Calculated properties

Formula  Space group  Case  Functional  Remark  Result
MnP-type CrP  -  (100) surface plane, 8.0 Å slab  GGA-PBE  doubtful  net magnetic moment μ 0.0 Bohr magnetons per atom
beta-Ga₂Se₃  Cc  V_{Ga}⁰ center (site 1 of 2), supercell of 30 atoms  AM05  doubtful: the moment doesn't fit the electron count, so bands are partly filled on this k-mesh  net μ_spin per cell 0.794 μ_B; maximum local spin moment 0.191 μ_B